{"formula": "SrCaSiO4", "sg": "P21/m", "xc": "sX-LDA", "calculated maximum gap around the Fermi energy [eV]": 5.911, "calculated energy separation between the highest filled and lowest empty states [eV]": 5.911}
{"formula": "Hf₅Ti₃C₈ (hafnium titanium carbide)", "sg": "#12", "xc": "MS-PBEl", "average DOS within approximately ±0.4 eV of the Fermi level [states/eV per atom]": 0.228}
{"formula": "SrLa₂RuO₆ (strontium lanthanum ruthenium oxide)", "sg": "#148", "case": "chlorine substituting for oxygen, 1 out of 24", "xc": "N12-SX", "total spin magnetic moment of the cell [Bohr magnetons]": 7, "largest atomic spin magnetic moment [Bohr magnetons]": 1.587}
{"formula": "ZrMo₄ intermetallic", "sg": "#87", "case": "(100) slab, film 3.6 angstroms in thickness", "xc": "HSEsol", "average DOS within approximately ±0.2 eV of the Fermi level [states/eV per atom]": 0.757}
{"formula": "Cd₃Hg₃SeTe₅", "sg": "#156", "case": "neutral interstitial mercury, 36-atom cell, μi = μi(pure element)", "xc": "DFT (PBEsol)", "defect formation enthalpy ΔHf [eV]": 0.78}
{"formula": "CsNaHgTe₂ (cesium sodium mercury telluride)", "sg": "#119", "xc": "hybrid DFT (HSE06)", "calculated maximum gap around the Fermi energy [eV]": 1.147, "calculated energy separation between the highest filled and lowest empty states [eV]": 1.147}
{"formula": "GaAlSe₃ (gallium aluminum selenide)", "case": "neutral missing gallium atom in a sheet, supercell size: 30 atoms", "xc": "DFT (r2SCAN)", "remark": "doubtful", "ionization potential (IP) [eV]": 5.70}
{"formula": "InGa₄Al₃As₈ (indium gallium aluminum arsenide)", "sg": "#6", "case": "silicon substituting for gallium (site 4 of 4), 1 out of 16", "xc": "BEEF-vdW", "calculated maximum gap around the Fermi energy [eV]": 0.544, "calculated energy separation between the highest filled and lowest empty states [eV]": 0.000}
{"formula": "Ag₂HPO₄ (disilver hydrogen phosphate)", "sg": "#151", "case": "mercury substituting for silver (5-fold site), 1 out of 6", "xc": "DFT (r2SCAN)", "energy of substitution [eV]": 0.61}
{"formula": "CuCr2Se4", "sg": "Fd-3m", "xc": "DFT (r2SCAN)", "remark": "doubtful: it includes the strain energy of another functional's geometry", "ΔEf [eV atom⁻¹]": -0.70}
{"formula": "ZrTiO₄ (zirconium titanate)", "sg": "#109", "xc": "hybrid DFT (HSE06)", "average volume per atom [Å³ per atom]": 11.5}
{"formula": "KGeO₆I", "sg": "#149", "case": "neutral interstitial iodine, supercell size: 54 atoms", "xc": "DFT (PBEsol)", "remark": "doubtful: the moment doesn't fit the electron count, so bands are partly filled on this k-mesh", "total spin magnetic moment of the cell [Bohr magnetons]": 0.682, "largest atomic spin magnetic moment [Bohr magnetons]": 0.044}
{"formula": "post-perovskite calcium iridate", "case": "antimony substituting for iridium, 1 out of 6", "xc": "hybrid DFT (HSE06)", "average DOS within approximately ±0.4 eV of the Fermi level [states/eV per atom]": 0.211}
{"formula": "Hf₂RhAl₃ intermetallic", "sg": "#166", "case": "neutral missing aluminum atom, 24-atom cell, μi = μi(pure element)", "xc": "DFT (r2SCAN)", "defect formation enthalpy ΔHf [eV]": 2.88}
{"formula": "Zr₄C₃Si", "sg": "#194", "xc": "DFT (LDA)", "remark": "doubtful", "average DOS within approximately ±0.4 eV of the Fermi level [states/eV per atom]": 0.217}
{"formula": "TaCl₄ (tantalum(IV) chloride)", "sg": "#12", "case": "antimony substituting for tantalum, 1 out of 12", "xc": "PET-OMat-S+D3(BJ) (machine-learned potential)", "energy of substitution [eV]": 2.69}
{"formula": "PdAu₃In₃Sn₃ intermetallic", "sg": "#156", "xc": "DFT (PBEsol)", "average DOS within approximately ±0.2 eV of the Fermi level [states/eV per atom]": 0.349, "isotropic shear modulus μ (Hill approximation) [GPa]": 23.38, "Young's modulus (Voigt–Reuss–Hill average) [GPa]": 64.22, "C11 [GPa]": 109.5, "C12 [GPa]": 78.19, "C13 [GPa]": 59.17}
{"formula": "Ti2MoAl3", "case": "(100) film, about 8 Å thick (on the ordered crystal's own axes), with Ge for the outermost Al", "xc": "hybrid DFT (HSE06)", "average DOS within approximately ±0.2 eV of the Fermi level [states/eV per atom]": 0.402}
{"formula": "Pb₈Se₃S₃Te₂", "sg": "#22", "xc": "DFT (r2SCAN)", "ΔEf [eV atom⁻¹]": -0.60}
{"formula": "Al₃AsSb₂", "sg": "#186", "case": "(10-10) slab, film 7.3 angstroms in thickness", "xc": "DFT (LDA)", "ionization potential (IP) [eV]": 5.04}
{"formula": "Sc₄GeAsTe₂", "sg": "#10", "xc": "BEEF-vdW", "average DOS within approximately ±0.4 eV of the Fermi level [states/eV per atom]": 0.372}
{"formula": "Pd₄Ag₃Cu intermetallic", "sg": "#12", "xc": "r²SCAN+SOC", "average DOS within approximately ±0.4 eV of the Fermi level [states/eV per atom]": 0.513}
{"formula": "InGa₂AlAs₄ (indium gallium aluminum arsenide)", "sg": "#6", "case": "neutral missing aluminum atom, 32-atom cell, μi = μi(pure element)", "xc": "revTPSS", "remark": "doubtful: it includes the strain energy of another functional's geometry", "defect formation enthalpy ΔHf [eV]": 3.26}
{"formula": "Ta₂Nb₂CN", "sg": "#156", "case": "(11-20) slab, film 6.2 angstroms in thickness", "xc": "DFT (PBEsol)", "surface energy per unit area [J/m2]": 3.34}